Q: What does GGA-PBEsol give for a 2D sheet of HfVSiGeTe8?
A: The largest atomic spin magnetic moment is 1.241 Bohr magnetons.

Q: What does LDA give for a sheet of TiBr3?
A: The work function Φ is 5.00 eV.

Task: estimate the r²SCAN result for orthorhombic NbTa5IrPt (space group Pmm2).
Answer: ρ_calc 16.78 g/cm3, mean nearest-neighbor separation 2.642 angstrom, lattice parameter a 5.166 angstrom, b-axis lattice constant 5.166 angstrom, cell parameter along the c axis 5.137 angstrom and average distance from the Ta site to its 14 nearest neighbors 2.996 angstrom

Q: What does rSCAN give for Ge2SbAsTe5 (space group P3m1) (remark: doubtful: the gap is so narrow that the bands may be crossed or inverted)?
A: The calculated band gap is 0.12 eV.

Q: What does GGA-PBEsol give for monoclinic PtLi3Sn4 (space group P2/m) (on the lattice of PtCu3Sn4)?
A: The DOS within ~0.2 eV of EF is 0.367 states/eV per atom.

Task: estimate the HSE result for GaAl2As3 (space group P3m1).
Answer: calculated smallest direct gap 1.989 eV

Task: estimate the GGA-PBE result for a 2D sheet of ordered Hf0.5Zr0.5Sn2S6 (+4% uniaxial strain along a shortest lattice vector).
Answer: strain energy Es 11.79 meV atom⁻¹ and uniaxial stress as force per unit width (positive for tension) 2.369 N/m

Q: What does LDA give for La2Ag4ZnAl (space group R-3m)?
A: The ρ_calc is 8.029 g/cm3, the mean nearest-neighbor separation is 2.787 angstrom, the lattice parameter a is 4.991 angstrom, the cell parameter along the c axis is 23.05 angstrom and the average distance from the Al site to its 2 nearest neighbors is 2.674 angstrom.

Task: estimate the PET-OMat-S (machine-learned potential) result for orthorhombic MnFePtNi9 (space group Amm2).
Answer: VRH shear modulus G 87.31 GPa, E_VRH 226.8 GPa, νH 0.299, longitudinal acoustic velocity (polycrystalline average) 5.505 km/s, isotropic aggregate VS 2.948 km/s and Debye characteristic temperature from elastic data 434.4 K

Task: estimate the GGA-PBEsol result for trigonal MgCd5Se3Te3 (space group P3m1).
Answer: electron effective mass m* 0.07 mₑ

Task: estimate the r²SCAN+D3(BJ) result for trigonal ordered MoS1.25Se0.75 (space group P3m1) (-1% biaxial strain in the (0001) plane) (remark: without LO-TO splitting).
Answer: maximum zone-center phonon frequency (no LO-TO splitting) 472 cm⁻¹

Task: estimate the PET-OMAD-S (machine-learned potential) result for In2NAs (space group P3m1) (-1% biaxial strain in the (10-10) plane).
Answer: atomic volume 21.1 Å³ per atom

Q: What does EAM (force field) give for triclinic ordered W0.25Mo0.75 (space group P-1)?
A: The VRH shear modulus G is 132.1 GPa, the E_VRH is 344.2 GPa, the highest Γ-point phonon frequency of the simulation cell is 283.3 cm⁻¹ and the ΔE relative to the P2/m configuration is 0.886 meV atom⁻¹.

Task: estimate the rev-vdW-DF2 result for PtVGeSi (space group Pm) (-1.5% biaxial strain in the (001) plane).
Answer: DOS within ~0.2 eV of EF 0.619 states/eV per atom, strain energy Es 4.584 meV atom⁻¹ and mean in-plane stress σ∥ (positive = tensile) -3.362 GPa

Task: estimate the GGA-PBEsol result for monoclinic NbMo3Si3Ge (space group Pm).
Answer: formation energy -0.30 eV/atom

Task: estimate the GGA-PBEsol result for Ba2ScTaO6 (space group Pmm2) (-2% biaxial strain in the (010) plane) (remark: doubtful).
Answer: average high-frequency dielectric constant 5.170 and static refractive index n(0) averaged over directions 2.274